Simulation summary

Sc,F-codoped polar orthorhombic HfO2 (Pca2₁) with Sc on 12.5% of cation sites and F on 6.25% of anion sites, stress-free, one quasi-random Hf28Sc4O60F4 cell, uniform polarization reversal with oxygen crossing the cation planes, through Pbcm / r2SCAN+rVV10 / V_TS per cation: 32.51 Å³ / theoretical bandgap energy (at the transition state): 4.74 eV
HfO2 (polar orthorhombic Pca2₁) doped with Mg on 3.12% of the cation sublattice and charge-balanced by vacancies on 1.56% of O sites, (111) film at 0% biaxial strain, one quasi-random Hf31MgO63 cell, uniform polarization reversal through the tetragonal structure / r2SCAN+rVV10 (remark: the tetragonal structure is distorted) / V_TS per cation: 33.09 Å³ / theoretical bandgap energy (at the transition state): 4.72 eV
w-ZnO with 12.5% In and 6.25% compensating vacancies on the cation sublattice, stress-free, one quasi-random Zn39In6O48 cell / r2SCAN+rVV10 / cell volume divided by the number of cation sites: 23.96 Å³ / c/a: 1.561 / average internal cell parameter u, in units of c: 0.4033
wurtzite AlN with Si on 6.25% of the cation sites and compensating vacancies on 2.08% of the cation sites, stress-free, one quasi-random Al44Si3N48 cell, lowest unconstrained path found for polarization reversal in 48 formula units / r2SCAN+rVV10 / V_TS per cation: 20.92 Å³ / (c/a)_TS: 1.619 / theoretical bandgap energy (at the transition state): 3.34 eV
HfO2 in the tetragonal P42/nmc structure with Er replacing 6.25% of the cations, charge-balanced by vacancies on 1.56% of the O sites, clamped to the polar phase's (001) plane at 0% biaxial strain, in its own lowest orientation, one quasi-random Hf30Er2O63 cell / r2SCAN+rVV10 (remark: the tetragonal cell is distorted, and is tetragonal only on average) / cell volume divided by the number of cation sites: 33.49 Å³ / average in-plane normal stress, (σ_1 + σ_2)/2, tension positive: 0.9 GPa
HfO2 (polar orthorhombic Pca2₁) doped with Ba on 3.12% of the cation sublattice and charge-balanced by vacancies on 1.56% of O sites, (111) film at 0% biaxial strain, one quasi-random Hf31BaO63 cell, uniform polarization reversal with oxygen crossing the cation planes, through Pbcm / r2SCAN+rVV10 / V_TS per cation: 32.87 Å³ / theoretical bandgap energy (at the transition state): 4.12 eV
rock salt Al0.67Sc0.33N with Ti on 2.08% of the cation sites and C on 2.08% of the anion sites, stress-free, one quasi-random Al31Sc16TiCN47 cell / r2SCAN+rVV10 / cell volume divided by the number of cation sites: 18.79 Å³
monoclinic (P21/c) ZrO2 with Y on 6.25% of the cation sites and compensating vacancies on 1.56% of the O sites, clamped to the polar phase's (001) plane at +1% biaxial strain, in its own lowest orientation, one quasi-random Zr30Y2O63 cell / r2SCAN+rVV10 / cell volume divided by the number of cation sites: 35.60 Å³ / average in-plane normal stress, (σ_1 + σ_2)/2, tension positive: 2.7 GPa
ZrO2 in the polar orthorhombic Pca2₁ phase with La on 12.5% of the cation sublattice, layered by filling adjacent cation planes ⊥ b in turn, and charge-compensating vacancies on 3.12% of O sites, stress-free, Zr28La4O62 cell / r2SCAN+rVV10 / cell volume divided by the number of cation sites: 35.22 Å³ / average polar anion displacement relative to the fluorite structure: 0.241 Å
ZrO2, tetragonal, S.G. P42/nmc, cation sites 6.25% Sc and 6.25% V, stress-free, one quasi-random Zr28Sc2V2O64 cell / r2SCAN+rVV10 / cell volume divided by the number of cation sites: 33.55 Å³
Mg-doped ZnO in the planar-constrained layered hexagonal phase (25% cation substitution, dopants sequentially filling neighboring (0001) planes), stress-free, Zn36Mg12O48 cell / r2SCAN+rVV10 / cell volume divided by the number of cation sites: 22.24 Å³ / c/a: 1.264
antipolar Pbca polymorph of HfO2 containing 6.25% yttrium in its cation sublattice and 3.12% fluorine in its anion sublattice, stress-free, one quasi-random Hf30Y2O62F2 cell / r2SCAN+rVV10 / cell volume divided by the number of cation sites: 33.28 Å³
antipolar orthorhombic (Pbca) HfO2 with Ca on 3.12% of the cation sites and compensating vacancies on 1.56% of the O sites, clamped to the polar phase's (111) plane at -2% biaxial strain, in its own lowest orientation, one quasi-random Hf31CaO63 cell / r2SCAN+rVV10 / cell volume divided by the number of cation sites: 32.42 Å³ / average in-plane normal stress, (σ_1 + σ_2)/2, tension positive: -7.4 GPa
polar orthorhombic (Pca21) ZrO2 with La on 6.25% of the cation sites, Ge on 3.12% of the cation sites and compensating vacancies on 1.56% of the O sites, stress-free, one quasi-random Zr29La2GeO63 cell / r2SCAN+rVV10 / cell volume divided by the number of cation sites: 34.60 Å³ / average polar anion displacement relative to the fluorite structure: 0.233 Å
Mg and Ta co-doped wurtzite AlN (33.3% and 16.7% of cation sites, respectively), stress-free, one quasi-random Al24Mg16Ta8N48 cell / r2SCAN+rVV10 / cell volume divided by the number of cation sites: 23.22 Å³ / c/a: 1.523 / average internal cell parameter u, in units of c: 0.3950
orthorhombic Pca2₁ Hf0.5Zr0.5O2, (111) film at -3% biaxial strain, one quasi-random Hf16Zr16O64 cell, uniform polarization reversal with oxygen crossing the cation planes, through Pbcm / r2SCAN+rVV10 / V_TS per cation: 31.76 Å³ / theoretical bandgap energy (at the transition state): 4.36 eV
Y-doped wurtzite Al0.75Sc0.25N with Y on 4.17% of cation sites, stress-free, one quasi-random Al34Sc12Y2N48 cell, lowest unconstrained path found for polarization reversal in 48 formula units / r2SCAN+rVV10 / V_TS per cation: 23.29 Å³ / (c/a)_TS: 1.545 / theoretical bandgap energy (at the transition state): 3.13 eV
orthorhombic antipolar ZrO2 (space group No. 61, Pbca) containing yttrium on 6.25% and niobium on 6.25% of its cation sites, clamped to the polar phase's (001) plane at -2% biaxial strain, in its own lowest orientation, one quasi-random Zr28Y2Nb2O64 cell / r2SCAN+rVV10 / cell volume divided by the number of cation sites: 33.82 Å³ / average in-plane normal stress, (σ_1 + σ_2)/2, tension positive: 0.5 GPa
yttrium-doped zinc blende Al0.83Sc0.17N, 4.17 at.% on the cation sublattice, stress-free, one quasi-random Al38Sc8Y2N48 cell / r2SCAN+rVV10 / cell volume divided by the number of cation sites: 22.55 Å³
Al,Sc-codoped polar orthorhombic (Pca2_1) Hf0.5Zr0.5O2 with Al on 3.12% and Sc on 3.12% of the cation sites and compensating vacancies on 1.56% of the O sites, stress-free, one quasi-random Hf15Zr15AlScO63 cell / r2SCAN+rVV10 / cell volume divided by the number of cation sites: 33.49 Å³ / average polar anion displacement relative to the fluorite structure: 0.252 Å
wurtzite GaN with Ca on 16.7% of the cation sites and Sn on 16.7% of the cation sites, stress-free, one quasi-random Ga32Ca8Sn8N48 cell / r2SCAN+rVV10 / cell volume divided by the number of cation sites: 25.68 Å³ / c/a: 1.607 / average internal cell parameter u, in units of c: 0.3806
Mg-doped wurtzite BeO with Mg on 50% of cation sites, stress-free, one quasi-random Be24Mg24O48 cell / r2SCAN+rVV10 / cell volume divided by the number of cation sites: 18.15 Å³ / c/a: 1.489 / average internal cell parameter u, in units of c: 0.4008
Hf0.5Zr0.5O2 (polar orthorhombic Pca2₁) doped with Gd on 6.25% of the cation sublattice and charge-balanced by vacancies on 1.56% of O sites, (001) film at +1% biaxial strain, one quasi-random Hf15Zr15Gd2O63 cell / r2SCAN+rVV10 / cell volume divided by the number of cation sites: 34.41 Å³ / average polar anion displacement relative to the fluorite structure: 0.265 Å / average in-plane normal stress, (σ_1 + σ_2)/2, tension positive: 4.2 GPa
ZrO2 in the tetragonal P42/nmc structure with Zn replacing 9.38% of the cations, charge-balanced by vacancies on 4.69% of the O sites, stress-free, one quasi-random Zr29Zn3O61 cell / r2SCAN+rVV10 (remark: the tetragonal cell is distorted, and is tetragonal only on average) / cell volume divided by the number of cation sites: 33.47 Å³
wurtzite ZnO with Mg on 66.7% of the cation sites, (0001) film at 0% biaxial strain, one quasi-random Mg32Zn16O48 cell / r2SCAN+rVV10 / cell volume divided by the number of cation sites: 23.44 Å³ / c/a: 1.566 / average internal cell parameter u, in units of c: 0.3880 / average in-plane normal stress, (σ_1 + σ_2)/2, tension positive: 0.0 GPa
h-BN-like AlN with 16.7% B substitution on the cation sublattice, layers constrained to be planar, stress-free, one quasi-random Al40B8N48 cell / r2SCAN+rVV10 / cell volume divided by the number of cation sites: 19.01 Å³ / c/a: 1.444
wurtzite AlN with Y on 8.33% of the cation sites, stress-free, one quasi-random Al44Y4N48 cell, uniform polarization reversal through the layered hexagonal structure / r2SCAN+rVV10 / V_TS per cation: 20.66 Å³ / (c/a)_TS: 1.282 / theoretical bandgap energy (at the transition state): 3.32 eV
gadolinium-doped zinc blende Al0.83Sc0.17N, 12.5 at.% on the cation sublattice, stress-free, one quasi-random Al34Sc8Gd6N48 cell / r2SCAN+rVV10 / cell volume divided by the number of cation sites: 23.76 Å³
polar orthorhombic (Pca21) ZrO2 with Ti on 6.25% of the cation sites, clamped to the polar phase's (111) plane at +2% biaxial strain, in its own lowest orientation, one quasi-random Zr30Ti2O64 cell / r2SCAN+rVV10 / cell volume divided by the number of cation sites: 34.42 Å³ / average in-plane normal stress, (σ_1 + σ_2)/2, tension positive: 5.0 GPa
Gd-doped wurtzite AlN with Gd on 33.3% of cation sites, (0001) film at +1% biaxial strain, one quasi-random Al32Gd16N48 cell, lowest unconstrained path found for polarization reversal in 48 formula units / r2SCAN+rVV10 (remark: 4f levels left out) / V_TS per cation: 26.35 Å³ / (c/a)_TS: 1.571 / theoretical bandgap energy (at the transition state): 2.69 eV
ZrO2 (polar orthorhombic Pca2₁) doped with Lu on 12.5% of the cation sublattice and charge-balanced by vacancies on 3.12% of O sites, stress-free, one quasi-random Zr28Lu4O62 cell / r2SCAN+rVV10 / cell volume divided by the number of cation sites: 34.30 Å³ / average polar anion displacement relative to the fluorite structure: 0.226 Å
Y-doped wurtzite GaN with Y on 16.7% of cation sites, (0001) film at +1% biaxial strain, one quasi-random Ga40Y8N48 cell, lowest unconstrained path found for polarization reversal in 48 formula units / r2SCAN+rVV10 / V_TS per cation: 25.07 Å³ / (c/a)_TS: 1.586 / theoretical bandgap energy (at the transition state): 1.99 eV